m-ZrO2 (-111) slab in vacuum (P21/c, 6 cation layers), bare, doped with 1 Nb for Zr and 1 N for O per 44 Å² cell, dopants in the middle layers | one-shot HSE06 on r2SCAN+rVV10 orbitals and geometries (remark: not checked against measurements; the k-mesh can miss a band edge) | IP (surface with the higher vacuum level): 7.48 eV | depth of the valence band maximum below the lower of the two surface vacuum levels: 7.42 eV | E_EA on the high-vacuum-level side of the film: 2.89 eV | χ (surface with lower E_vac): 2.82 eV | calculated E_gap (counting any surface states): 4.59 eV
unsupported 2-cation-layer slab model of the rutile (P42/mnm) SnO2 (110) surface, bare | HSE06 on r2SCAN+rVV10 geometries (remark: this method missed its lab check; the k-mesh can miss a band edge) | IP (bulk VBM, average of both sides): 9.22 eV
a free-standing (011) film of 12 cation layers cut from non-polar orthorhombic (Pbcn) ZrO2, indexed on a 5.0 × 5.6 × 5.2 Å cell, bare | r2SCAN+rVV10 (remark: not checked against measurements; the Pbcn crystal isn't quite a minimum; it may have no barrier to the lower form; only metastable; the k-mesh can miss a band edge) | ionisation energy I (mean of top and bottom faces): 6.71 eV | mean electron affinity of the two faces: 2.04 eV
substrate-free ZrO2 film with a thickness of 6 cation layers, cut parallel to the (001) plane of the polar Pca21 crystal, polar axis c, 1×2 cell, with 2 × (OH⁻ added on the positive face and H⁺ added on the negative face), doped with 1 Sn for Zr per 53 Å² cell, dopants in the outermost cation layer at the polarization's positive face | one-shot HSE06 on r2SCAN+rVV10 orbitals and geometries (remark: not checked against measurements; sensitive to the arrangement of H; the k-mesh can miss a band edge) | ionization energy (IE) of the surface toward which the polarization points: 7.58 eV | E_vac − E_VBM at the negative polar surface: 6.66 eV | electron affinity (positive polarization face): 3.08 eV | electron affinity (negative polarization face): 2.16 eV | calculated E_gap (counting any surface states): 4.50 eV